Computed values

With PBEsol, we obtain for a (100)-oriented surface of Ga2Al3N5 in C2/m, #12 (9.8 Å film) a VBM depth below vacuum of 4.72 eV. Calculations on the (001) surface of BaAsF in Cmcm (6.5 Å film) with optPBE-vdW yield a VBM depth below vacuum of 3.38 eV. With LDA, we obtain for the (11-20) surface of MgCdZnSe3 in P3m1 (4.2 Å film) a VBM depth below vacuum of 6.20 eV. With r2SCAN+SOC, we obtain for the (11-20) surface of Hf3N4 in R-3m (8.5 Å film) a VBM depth below vacuum of 3.45 eV. Calculations on a (010)-oriented surface of CsPdCl3 in Ibam, #72 (13.6 Å film) with r2SCAN yield a VBM depth below vacuum of 5.74 eV. Calculations on a (100)-oriented surface of In2AlN2As in Imm2, #44 (7.3 Å film) with PBEsol yield a VBM depth below vacuum of 5.28 eV. Calculations on a (010)-oriented surface of Tl2Cu2ZrS4 in C2/m, #12 (7.4 Å film) with HSE06 yield a VBM depth below vacuum of 5.59 eV. With r2SCAN, we obtain for a (010)-oriented surface of Sr5N2S2 in C2/m, #12 (9.7 Å film) a VBM depth below vacuum of 3.05 eV.